r2SCAN+U+rVV10 shifted to the HSE06 gap predicts that Hg2CrF8 (space group C2/m) has a RI (long-wavelength limit) of 1.74, a high-frequency dielectric constant of 3.04, a refractive index at 589 nm of 1.79, a long-wavelength birefringence of 0.094, an optical anisotropy Δn (589 nm) of 0.105 and a reciprocal dispersive power of 15.